Q: What does r2SCAN give for RhNi2P2 (Cmcm)?
A: The density is 7.06 g cm⁻³, the E_coh is 4.77 eV/atom and the density of states at the Fermi level is 0.548 per eV per atom.

Q: What does optB86b-vdW give for SbF3 (Ama2)?
A: The density is 4.64 g cm⁻³ and the formation energy with respect to competing phases is -102 meV atom⁻¹.
Measurements on it find a density of 4.379 g/cm³ (orthorhombic, 294 K).

Task: estimate the r2SCAN result for SrMnO4 (P21/c).
Answer: density 4.02 g cm⁻³, formation energy with respect to competing phases 21 meV atom⁻¹, E_coh 4.91 eV/atom and density of states at the Fermi level 0.25 per eV per atom

Task: estimate the r2SCAN result for AlBa2NaO4 (P2_13).
Answer: density 4.68 g cm⁻³ and E_coh 5.27 eV/atom

Task: estimate the r2SCAN+rVV10 result for Ba3SiO5 (I4/mcm).
Answer: density 5.84 g cm⁻³, formation energy with respect to competing phases -10 meV atom⁻¹ and E_coh 6.09 eV/atom

Q: What does r2SCAN give for CuAg3S3 (P6_3/m) (no spin)?
A: The density is 4.44 g cm⁻³, the E_coh is 3.06 eV/atom and the density of states at the Fermi level is 0.507 per eV per atom.

Q: What does HSEsol give for KCu16Be7Si8Te31Br (Cm)?
A: The density is 5.58 g cm⁻³ and the formation energy with respect to competing phases is 49 meV atom⁻¹.

Q: What does r2SCAN give for Ag3Au5In (C2/m)?
A: The density is 14.73 g cm⁻³, the formation energy with respect to competing phases is 46 meV atom⁻¹, the E_coh is 3.20 eV/atom and the density of states at the Fermi level is 0.26 per eV per atom.